DFT results

Compound & Functional & Remark & E-modulus [GPa] & Mean coordination & Mean nearest-neighbour bond distance [Å] & Formation energy per atom [eV per atom] & P [GPa] \\
\hline
non-crystalline SiN$_{0.754}$ (2.510 g/cc) & r²SCAN+rVV10 & a learned potential made the glass & 166 & 3.51 & 1.927 & -0.659 & -5.0 \\
non-crystalline Si$_{0.268}$C$_{0.561}$N$_{0.171}$:H (18 at.% H, 2.382 g/cc) & r²SCAN+rVV10 & a learned potential made the glass & 192 & 3.47 & 1.699 & -0.0222 & -0.46 \\